Simulation summary

| formula | system | method | remark | titanium 2p3/2 core-electron binding energy shift (ΔCEBE) from the same level in the substrate [eV] |
|---|---|---|---|---|
| bare (101) surface of anatase TiO<sub>2</sub> | surface Ti atom (bonded to 5 O, and to N of the adsorbate; 0.7 Å below the adsorbate-free surface's top heavy atom) beside intact adsorbed pyridine, surface concentration Γ = 0.86 nm⁻² | PBEsol ΔSCF on r²SCAN+rVV10 geometries | less sure for a transition metal in a compound | -0.01 |
| pristine TiN(100) | surface Ti atom (bonded to 5 N, and to I of the adsorbate; level with the adsorbate-free surface's top heavy atom; one of 4 alike) beside intact adsorbed SiI4, surface concentration Γ = 0.86 nm⁻² | PBEsol ΔSCF on r²SCAN+rVV10 geometries | its lab check passed, but had no case like this; partly dissociated, with a bond stretched by over 18%; at best metastable, as a reacted form is lower | 0.26 |